Q: What does RPBE on r2SCAN geometries give for Cu diffusion via vacancies in NbN (P-6m2) (N sublattice, paired with V_N, rich limits at the elemental references or the onset of spontaneous vacancy formation, other compounds not considered) (remark: the same calculation in r2SCAN missed its lab check; diffusion in real samples may be far faster)?
A: The E_a for diffusion, equilibrium c_v, Nb-rich is 3.66 eV and the E_a for diffusion, equilibrium c_v, N-rich is 5.57 eV.